{"compound": "ordered Hf₀.₈Zr₀.₂S₁.₈Te₀.₂", "space_group": "P3m1", "method": "rMS-RPBEl", "density of states N(E) averaged over approximately E_F ± 0.4 eV [states/eV per atom]": 0.201}
{"compound": "Sc₂ZrAl₅(100) slab", "space_group": "I4/mmm", "system": "10.2 Å thin film", "method": "r2SCAN", "surface energy per unit area [J/m²]": 1.40}
{"compound": "Ag2Al2S3Se", "space_group": "C2", "system": "Na substituting for Ag, 1 in 8", "method": "WC", "calculated width of the largest electronic gap close to E_F [eV]": 1.929, "calculated electronic gap between occupied and empty levels [eV]": 1.929}
{"compound": "ordered Sc₀.₅Ga₀.₅N(010) slab", "space_group": "C2/m", "system": "7.7 Å thin film", "method": "r2SCAN", "remark": "doubtful: the cell's symmetry or starting geometry may have kept it from a lower structure", "surface energy per unit area [J/m²]": 2.56}